First-principles data

Q: What does ωB97M-V//ωB97X-D3(BJ) give for gaseous Hf(NEt2)2 (name: bis(diethylamido)hafnium)?
A: The Hf 6s character of the orbital vacated on vertical ionization is 60 %, the Hf 5d character of the orbital vacated on vertical ionization is 32 % and the rms radius of the hole orbital for vertical ionization is 1.9 Å.